First-principles data

transition-state theory on optB88-vdW//r²SCAN+rVV10 gives the reaction [C6H6N]* + CoCp(CO)2 → C5H5* + [C6H6N]Co(CO)2 (CoCp(CO)2 = dicarbonyl(cyclopentadienyl)cobalt) at a full inhibitor layer of aniline (bound by aniline → C6H6N* + ½ H2; 5.4 per nm²) on bare Cu(111) (1.48 nm² cell, gas at 10 Pa) (remark: not checked against measurements; from a constrained structure, not a true saddle; the final products' energy is unknown; the top may be a constrained point on the way into the layer; with estimated vibrations) a log10(net TOF / s⁻¹) at 150 °C, without competing reactions of -86.6, a log10(net TOF / s⁻¹) at 250 °C, without competing reactions of -70.3 and a log10(net TOF / s⁻¹) at 350 °C, without competing reactions of -59.2.
transition-state theory on rev-vdW-DF2//r²SCAN+rVV10 predicts that the reaction O-H* + Ru(cymene)(chd) → O-Ru(chd)(cymene·H)* (Ru(cymene)(chd) = (1,3-cyclohexadiene)(p-cymene)ruthenium) on a-Ta2O5 with an OH site density of 4.7 sites/nm² (1.27 nm² cell, gas at 10 Pa) (remark: this method missed its lab check on sticking probabilities; a lower path may exist; one patch of a glass that a learned potential made; the slab has a lower form; with estimated vibrations) has a log10 of the first-order rate constant for reaction of the adsorbed species, in s⁻¹, at 250 °C of -1.7.
rev-vdW-DF2//r²SCAN+rVV10 predicts that the reaction Mo(cht)(CO)2* + H2 → MoH(cht)(CO)2* + H* (with that H on an atom that held the fragment) on amorphous MoO3 with 4.1 OH per nm² (a model of molybdenum's native oxide), carrying the product of Mo(cht)(CO)3 → Mo(cht)(CO)2* + CO (1.46 nm² cell) (remark: not checked against measurements; a higher saddle may lie on the way; a lower path may exist; a spin crossing wasn't calculated; one patch of a glass that a learned potential made; the adsorbed and transition states count from slightly different forms of the surface; the precursor's own reaction is doubtful; the reference surface relaxed to a lower form; the surface rearranged as it relaxed) has an energy barrier with respect to the adsorbed state of 2.02 eV.
r²SCAN+rVV10 predicts that the reaction O-H* + HfCpCl3 → O-Hf(C5H5)Cl2* + HCl (HfCpCl3 = trichloro(cyclopentadienyl)hafnium) at a full inhibitor layer of aniline (bound by aniline + OH* → C6H6N* + H2O; 4.2 per nm²), less one molecule per cell, on a-HfO2 with an OH site density of 6.7 sites/nm² (1.19 nm² cell) (remark: not checked against measurements; from a constrained structure, not a true saddle; one patch of a glass that a learned potential made; the true top may be higher) has an E_TS − E(separated reactants) of 0.29 eV, an energy barrier with respect to the adsorbed state of 1.07 eV and a shift of the transition-state energy by the inhibitor, inhibited less uninhibited surface, each at its best site of 1.49 eV.
r²SCAN+rVV10 predicts that the reaction Si-H* + MoCl5 → Si-MoCl4* + HCl on Si(110) surface with each topmost Si atom capped by one hydrogen atom (1.25 nm² cell) has a product-state length of the newly formed Mo–Si bond of 2.70 Å.
r²SCAN+rVV10 gives the reaction Ru(acac)2(CO)2 → Ru(acac)2(CO)* + CO* (Ru(acac)2(CO)2 = bis(acetylacetonato)dicarbonylruthenium) on bare Pt(111) (1.67 nm² cell) a Ru–C separation at the saddle point for the bond that breaks of 2.53 Å and a lower bound on the imaginary frequency along the reaction coordinate at the transition state of 144 cm^-1.
transition-state theory on r²SCAN+rVV10 predicts that the reaction HfCp(NMe2)3 → C11H22HfN3* + H* (by C-H scission; HfCp(NMe2)3 = (cyclopentadienyl)tris(dimethylamido)hafnium) on Ir(111) (clean surface) (1.02 nm² cell, gas at 10 Pa) (remark: this method missed its lab check on sticking probabilities; assumes that the H is carried off; crowded by its periodic images; the adsorbed molecule has a nearly broken bond) has a log10(net TOF / s⁻¹) at 150 °C, without competing reactions of 2.3, a log10(net TOF / s⁻¹) at 250 °C, without competing reactions of 3.9, a log10(net TOF / s⁻¹) at 350 °C, without competing reactions of 4.0 and a log10(net TOF / s⁻¹) at 450 °C, without competing reactions of 4.0.
r²SCAN+rVV10 predicts that the reaction O-[C10H23Si]* + MoCl5 → O-MoCl4* + [C10H23Si]Cl at a full inhibitor layer of (dimethylamino)dimethyl(octyl)silane (bound by SiMe2(nOct)(NMe2) + H* → SiC10H23* + C2H7N; 2.8 per nm²), less one molecule per cell, on amorphous SiO2 with 4.1 OH per nm² (1.45 nm² cell) (remark: one patch of a glass that a learned potential made; the reference layer relaxed to a lower form; the slab has a lower form) has an interatomic distance between the reacting silicon and chlorine atoms at the transition state of 2.64 Å, an interatomic distance between the reacting molybdenum and oxygen atoms at the transition state of 2.29 Å, an interatomic distance between the reacting silicon and oxygen atoms at the transition state of 1.97 Å and an interatomic distance between the reacting molybdenum and chlorine atoms at the transition state of 2.35 Å.
r²SCAN+rVV10 predicts that the reaction [C3H4F3S]* + Ru(tmm)(CO)3 → [C3H4F3S]Ru(tmm)(CO)2* + CO (Ru(tmm)(CO)3 = tricarbonyl(trimethylenemethane)ruthenium) at a full inhibitor layer of CF3C2H4SH (bound by CF3C2H4SH → C3H4SF3* + ½ H2; 5.7 per nm²) on Ru(0001) (clean surface) (1.57 nm² cell) (remark: not checked against measurements; from a constrained structure, not a true saddle; its electronic state is in doubt) has an E_TS − E(separated reactants) of 9.07 eV and an energy barrier with respect to the adsorbed state of 9.38 eV.
r²SCAN+rVV10 predicts that the reaction N-H* + RuCp2 → N-Ru(C5H5)* + CpH (RuCp2 = bis(cyclopentadienyl)ruthenium) on (0001) face of beta-Si3N4 with a mixed termination of 6.0 Cl and 6.0 NH per square nanometre (1.50 nm² cell) has a net Bader charge of the reacting H atom at the TS of 0.38 e and a net Bader charge of the reacting Ru atom at the TS of 0.73 e.
transition-state theory on optB88-vdW//r²SCAN+rVV10 predicts that the reaction C6H13S* → C6H13* + S* at a full inhibitor layer of hexanethiol (bound by HexSH → C6H13S* + ½ H2; 6.1 per nm²) on W(110) (clean surface) (1.48 nm² cell) (remark: r2SCAN+rVV10 missed its lab check on layers' densities and losses; the loss may only thin the layer; the product can fall back, so it assumes a further step that takes 1 s; the products may lie far above their lowest places; the reference surface relaxed to a lower form; with estimated vibrations) has a log10(net TOF / s⁻¹) at 150 °C, without competing reactions of 1.4, a log10(net TOF / s⁻¹) at 250 °C, without competing reactions of 1.0, a log10(net TOF / s⁻¹) at 350 °C, without competing reactions of 0.8 and a log10(net TOF / s⁻¹) at 450 °C, without competing reactions of 0.6.
r²SCAN+rVV10 predicts that H2O adsorbed on a full inhibitor layer of (dimethylamino)trimethylsilane (bound by SiMe3(NMe2) + H* → SiC3H9* + C2H7N; 2.8 per nm²) on Co native oxide surface model: wurtzite CoO(0001), 5.7 OH/nm², all bridging (1.40 nm² cell) (remark: includes a rearrangement of the surface) has a shift in the slab cell's dipole moment caused by adsorption (positive end towards vacuum counted as positive) of -0.23 e Å, a ZPE correction to the adsorption energy of 0.12 eV and a harmonic adsorption entropy at 250 °C and 1 bar of -163 J/(mol K).